BaTeSe6 (space group No. 148)
functional: r2SCAN+rVV10
magnetic moment: 0.00 μB per atom

In6PbTe2 (space group I4mm)
functional: r2SCAN
magnetic moment: 0.00 μB per atom

AlI2Br (space group No. 36)
functional: r2SCAN+rVV10
magnetic moment: 0.00 μB per atom

NbInF6 (space group No. 148)
functional: r2SCAN
magnetic moment: 0.00 μB per atom

Be3Ni3As2 (space group No. 166)
functional: r2SCAN
magnetic moment: 0.00 μB per atom

cadmium sulfide (space group No. 194)
functional: HSE06+D3
magnetic moment: 0.00 μB per atom

Hf3HF11 (space group No. 1)
functional: r2SCAN
magnetic moment: 0.00 μB per atom

YNdSbTe3 (space group No. 25)
functional: r2SCAN+rVV10
remark: 4f moments left out
magnetic moment: 0.00 μB per atom

Ga2Ca2As (space group No. 164)
functional: r2SCAN
magnetic moment: 0.00 μB per atom

Pb3IBrF4 (space group No. 107)
functional: r2SCAN+rVV10
magnetic moment: 0.00 μB per atom

CsMgSb (space group P-6m2)
functional: r2SCAN+rVV10
magnetic moment: 0.00 μB per atom

HgIO3 (space group No. 2)
functional: r2SCAN+rVV10
magnetic moment: 0.00 μB per atom

AgYS2 (space group No. 14)
functional: r2SCAN
magnetic moment: 0.00 μB per atom

Mg2CdAs2 (space group P3m1)
functional: r2SCAN+rVV10
magnetic moment: 0.00 μB per atom

Sn7Sc2 (space group No. 119)
functional: PBEsol
magnetic moment: 0.00 μB per atom

Lu2OBrCl5 (space group No. 8)
functional: r2SCAN+D4
magnetic moment: 0.00 μB per atom